Simulation summary

[r²SCAN+D4] ordered LiMg₀.₅Zn₀.₅N (No. 160), shear strain of +3% between the [11-20] and [1-100] directions: theoretical minimum direct energy gap = 1.881 eV
[HSE] LaSbAs (No. 187) (remark: doubtful: it includes the strain energy of another functional's geometry): formation enthalpy = -0.81 eV atom⁻¹
[LDA] MoTeS₄ (No. 10), biaxially strained by +1% in the (100) plane: net spin moment = 0.14 μB per atom
[HSE] BaTeF₆ (No. 12) (remark: doubtful): bulk modulus B = 39 GPa
[GGA-PBEsol] SrZrO₂Se (No. 99): ΘD (elastic) = 338.6 K
[PET-MAD-S 1.6 (machine-learned potential)] PtAuAgZn (No. 99): formation enthalpy = -0.28 eV atom⁻¹
[HSE] ordered Sn₀.₅Ge₀.₅Se₂ (No. 112): theoretical minimum direct energy gap = 1.229 eV
[rVV10] C₅P₄ (No. 161) (remark: without LO-TO splitting): top zone-centre optical mode = 1493 cm⁻¹
[r²SCAN] FeGa3 (P42/mnm), on the lattice of OsGa3: mean nearest-neighbor separation = 2.463 Å, average Fe-site bond length (9 nearest neighbors) = 2.566 Å
[GGA-PBEsol] Li₂CoSnS₄ (No. 121): lowest optical-branch frequency at the BZ center (negative for an imaginary mode) = 100.3 cm⁻¹
[r²SCAN] Cs₂SrGe₂Se₂S₂ (No. 12) (remark: doubtful): mean clamped-ion dielectric constant = 5.650, directionally averaged long-wavelength refractive index = 2.377
[GGA-PBEsol] Ta₂WSiC₄ (No. 156), +1.6% (0001) biaxial strain, out-of-plane dimension fixed: theoretical E_gap = 0.00 eV
[r²SCAN] CsIrS₂ (No. 194): lowest optical-branch frequency at the BZ center (negative for an imaginary mode) = 38.77 cm⁻¹, mean clamped-ion dielectric constant = 8.208, directionally averaged long-wavelength refractive index = 2.865
[GGA-PBEsol] LaMn2Ge2N (Cmmm): longest La–X distance (X = first-shell neighbor) = 3.406 Å
[MS-B86bl] LiNbTe₂ (No. 194): formation enthalpy = -0.69 eV atom⁻¹
[r²SCANh] Cs₂MoF₅ (No. 123) (remark: not the ground state): net spin moment = 0.38 μB per atom